| Compound | Symmetry | System | Functional | Remark | Result |
|---|---|---|---|---|---|
| Bi2As2Se3 | No. 166 | - | r2SCAN+D4 | - | bulk modulus B_0 36 GPa |
| Hf2ZrNi9 | P63/mmc | - | DFT-r2SCAN | - | mass density 10.67 g/cm^3; E_compound − E_competing phases 8 meV/atom; cohesive energy (E_coh) 5.50 eV/atom; Fermi-level density of states 0.29 per eV per atom |
| Sc5Pt2Bi | No. 15 | - | DFT-r2SCAN | - | bulk modulus B_0 86 GPa |
| NaBaTaReO6 | P42/mmc | (110) surface | DFT-r2SCAN | may be polar | surface energy per unit area 1.28 J/m² |
| Cu3NiS5 | No. 63 | - | r2SCAN+rVV10 | - | largest local moment 1.18 μB; saturation magnetic polarisation J_s 0.00 T; spin polarization ratio at the Fermi energy (absolute value) 0.00 %; energy advantage of parallel spin alignment over the best alternative arrangement -43.4 meV per magnetic atom |
| TaV2O6 | No. 7 | - | r2SCAN+U | - | net spin moment 0.33 μB per atom |
| KNa2BiO4 | P2/c | - | r2SCAN+rVV10 | - | mass density 5.01 g/cm^3; E_compound − E_competing phases 39 meV/atom; cohesive energy (E_coh) 3.64 eV/atom |
| CuIr2O5 | No. 65 | - | DFT-r2SCAN | - | net spin moment 0.00 μB per atom |